Simulation summary

α-quartz GeO2 (P3121), S migration by the interstitial mechanism, path: the lowest for long-range travel, charge +2 by DFT (r2SCAN) (remark: not checked against measurements) -> migration energy 1.13 eV
niobium disilicide (P6222, hexagonal), vacancy-mediated migration of Ga, replacing silicon, with a silicon-site vacancy as its partner by optB86b-vdW on r2SCAN geometries (remark: not checked against measurements; activation energies built on it missed their lab check) -> migration barrier within the (001) plane 0.73 eV, upper bound on the barrier to 3D long-range migration, E_m 0.79 eV, maximum saddle-point energy of the dopant-moving jumps, with the lowest dopant–vacancy pair as zero 0.54 eV
Ta5N6 (P63/mcm, hexagonal), Au diffusing interstitially by DFT (r2SCAN) (remark: not checked against measurements; the ideal crystal is unstable in this method; may be a little too low, as the path may rely on the cell's periodic images) -> migration barrier within the (001) plane 3.65 eV, upper bound on the barrier to 3D long-range migration, E_m 6.34 eV, solution energy at the highest saddle point, relative to bulk Au 9.61 eV
diffusion of the pair of substitutional P and a vacancy on Ru sites along the Σ9 (221)[1-10] symmetric tilt grain boundary in CsCl-type RuAl by RPBE (remark: not checked against measurements; the defect's lowest form includes an antisite, and might come apart; a path might leave an antisite behind) -> activation energy for migration along [1-10] 1.99 eV, activation energy for migration along [11-4] 2.74 eV, lowest-direction migration energy relative to bulk -0.26 eV, migration barrier in the easiest direction minus the bulk's, plus the segregation energy -2.75 eV
diffusion of the pair of substitutional W and a vacancy on Ta sites along the (11-21) twin boundary in WC-type TaN by RPBE (remark: not checked against measurements) -> activation energy for migration along [1-100] 2.45 eV, activation energy for migration along [11-2-6] 2.08 eV
fluorite calcium fluoride, Ca-vacancy-assisted migration of Ca-site Sc, path: the lowest for long-range travel, charge -1 by DFT (PBEsol) (remark: not checked against measurements) -> migration energy 2.02 eV, ΔV_m (> 0 if the migration barrier rises under compression) 21.1 Å^3, dE_m/dε for in-plane biaxial strain, (001) plane (ε > 0 in tension, min. over orientations) -193 meV/%, highest slope of migration energy vs. tensile biaxial strain in the (001) plane among hop orientations -118 meV/%, minimum strain derivative of the migration barrier over orientations, uniaxial stress along [110] (tensile strain positive) -80 meV/%, (∂E_m/∂ε)_max over orientations, uniaxial stress along [110], tension positive 19 meV/%
Ti3SiC2 (P63/mmc), Sb migration by the interstitial mechanism by DFT (r2SCAN) (remark: not checked against measurements; a lower path may be missing) -> migration barrier within the (001) plane 1.60 eV, solution energy at the highest saddle point, relative to bulk Sb 3.05 eV
ZrB2 (P6/mmm), Fe migration by the vacancy mechanism, on Zr's site, paired with a vacancy of Zr by optB86b-vdW on r2SCAN geometries (remark: not checked against measurements; activation energies built on it missed their lab check) -> migration barrier within the (001) plane 4.63 eV, upper bound on the barrier to 3D long-range migration, E_m 6.72 eV, maximum saddle-point energy of the dopant-moving jumps, with the lowest dopant–vacancy pair as zero 2.08 eV
gallium(III) phosphide, Co diffusing interstitially, path: the lowest for long-range travel, charge +1 by DFT (PBEsol) (remark: not checked against measurements) -> migration energy 0.49 eV
diffusion of the interstitial H along the Σ3 (111)[1-10] symmetric tilt grain boundary in fluorite NiSi2 by RPBE (remark: not checked against measurements) -> activation energy for migration along [1-10] 0.57 eV, activation energy for migration along [11-2] 0.57 eV, lowest-direction migration energy relative to bulk 0.40 eV, migration barrier in the easiest direction minus the bulk's, plus the segregation energy -0.98 eV
hafnium monocarbide (Fm-3m, cubic), In diffusing interstitially by PBEsol on r2SCAN geometries (remark: not checked against measurements) -> activation energy for migration in three dimensions 3.57 eV, solution energy at the highest saddle point, relative to bulk In 13.01 eV, energy of the true interstitial relative to the lowest-energy configuration, in which it occupies a host site 2.11 eV, migration barrier for purely interstitial diffusion, without occupying a host lattice site 1.46 eV
Ni2Al3 (P-3m1, trigonal), vacancy-mediated migration of Ir, replacing nickel, with a nickel-site vacancy as its partner by optB86b-vdW on r2SCAN geometries (remark: not checked against measurements; activation energies built on it missed their lab check) -> migration barrier within the (001) plane 3.00 eV, upper bound on the barrier to 3D long-range migration, E_m 3.05 eV, maximum saddle-point energy of the dopant-moving jumps, with the lowest dopant–vacancy pair as zero 3.05 eV